| formula | space group | system | method | remark | result |
|---|---|---|---|---|---|
| CoAg(11-20) surface | P-6m2, No. 187 | 5.3-Å-thick slab | DFT (LDA) | - | mean density of states in a window of roughly ±0.2 eV centred on E_F 1.101 states/eV per atom; spin polarization ratio near the Fermi energy -63.72 %; largest single-site spin moment (m_max) 1.747 μB |
| Hf3Sb | P63/mmc | - | DFT (LDA) | - | mean density of states in a window of roughly ±0.2 eV centred on E_F 1.207 states/eV per atom |
| rock-salt ZrN | Fm-3m | (001) surface, 20.5 Å film | PBE+rVV10L | - | mean density of states in a window of roughly ±0.2 eV centred on E_F 0.348 states/eV per atom |
| Sn₂GeSe₆ | C2/m, No. 12 | - | rev-vdW-DF2 | - | mean density of states in a window of roughly ±0.2 eV centred on E_F 0.178 states/eV per atom |
| Mo | Im-3m | - | DFT (LDA) | - | mean density of states in a window of roughly ±0.2 eV centred on E_F 0.628 states/eV per atom; ⟨v_F⟩ 8.052 10⁵ m/s |
| NiAgIn₃(11-20) surface | P3m1, No. 156 | 9.3-Å-thick slab | r2SCAN+rVV10 | doubtful | mean density of states in a window of roughly ±0.2 eV centred on E_F 0.437 states/eV per atom |
| Nb₂SiC | P4/mmm, No. 123 | - | optB88-vdW | - | mean density of states in a window of roughly ±0.2 eV centred on E_F 0.535 states/eV per atom; ⟨v_F⟩ 5.562 10⁵ m/s |
| CoWP(001) surface | Pnma, No. 62 | 10.0-Å-thick slab | vdW-DF | doubtful: the average over energy may be far from the value at the Fermi level itself, and can even change the other way | mean density of states in a window of roughly ±0.2 eV centred on E_F 0.614 states/eV per atom |